amorphous ZrO2 on amorphous Al2O3, O atom (bonded to 3 Al at 1.77 to 1.84 Å; 2.6 Å from the defect's centre; 3.8 Å into the amorphous Al2O3 from the other interface) at an O vacancy (charge +2; 5.2 Å into the amorphous Al2O3 from the interface) in a stack; PBEsol ΔSCF on HSE06 geometries (remark: atoms' shifts narrowly missed their lab check; one small model of the interface; includes a wider rearrangement of the stack); core-level O 1s binding-energy shift (relative to the same atom without the defect) 0.53 eV; initial-state part of the O 1s shift (relative to the same atom without the defect) 0.52 eV; final-state (screening) part of the O 1s shift (relative to the same atom without the defect) 0.01 eV
α-quartz silica, substitutional Al impurity at the Si site adjacent to Li at an interstitial site, charge 0, atom: O with 1 Si at 1.60 Å, 1 Al at 1.77 Å and 1 Li at 1.92 Å, 1.8 Å from the defect; PBEsol ΔSCF on r2SCAN geometries (remark: such values missed their lab check); core-level O 1s binding-energy shift (relative to the perfect crystal) -0.70 eV